formula & case & theory & remark & result \\
\hline
TiN (100), bare & WF6 adsorbed on a full inhibitor layer of acetylacetone (enol) (bound by Hacac → C5H7O2* + ½ H2; 3.4 per nm²), less one molecule per cell,, supercell area of 1.78 nm² & transition-state theory on r2SCAN+rVV10 & not checked against measurements; it binds more strongly between the inhibitors; its electronic state is in doubt; the adsorbed precursor is ionized, so this holds only at about one per cell; with estimated vibrations & Ea(molecular desorption, 400 °C) in the Arrhenius rate law 1.12 eV; log10 of the pre-exponential for desorption of the adsorbed molecule without reaction, in s⁻¹, at 400 °C 15.5; common logarithm of k_des in s⁻¹ for the molecularly adsorbed species leaving intact at 250 °C 4.7; common logarithm of k_des in s⁻¹ for the molecularly adsorbed species leaving intact at 400 °C 7.1; common logarithm of k_des in s⁻¹ for the molecularly adsorbed species leaving intact at 550 °C 8.6 \\
reaction Ni(tmeda)(C2H5)Cl* → Ni(tmeda)Cl* + C2H5* on Al/Ni-terminated NiAl(110) & tmeda: tetramethylethylenediamine & harmonic transition-state theory on optB88-vdW//rev-vdW-DF2 & the same calculation in rev-vdW-DF2 missed its lab check on barriers & lg(k_fwd/s⁻¹) at 200 °C 2.7; lg(k_fwd/s⁻¹) at 300 °C 4.5; lg(k_fwd/s⁻¹) at 400 °C 5.8; log10 of the site-normalized backward rate constant in s⁻¹ at unit coverages, 300 °C -3.2 \\